gas-phase reaction NiCl2(AsH3) → NiCl2 + AsH3 by CCSD(T)//PBE0-D3(BJ) (remark: the program warned about an electronic state) → bond dissociation enthalpy at 298 K 74.7 kJ/mol
the gas-phase reaction TaF4(OiPr) → TaF4 + OiPr by r2SCAN-D4//PBE0-D3(BJ) (remark: not checked against measurements) → bond dissociation enthalpy at 298 K 439.3 kJ/mol